{"compound": "bixbyite In2O3", "space_group": "Ia-3", "system": "F on O's site next to Mg on In's site, charge +1, spin 1/2, on the In site with 6 O at a mean 2.18 Å, about C1 symmetry, nucleus: In with 5 O at 2.08 to 2.19 Å, 2.57 Å from the atom with the most spin", "method": "DD-PBE0 on HSE06 geometries", "¹¹⁵In nuclear quadrupole coupling constant [MHz]": 135, "Voronoi spin population of the atom [electrons]": -0.005}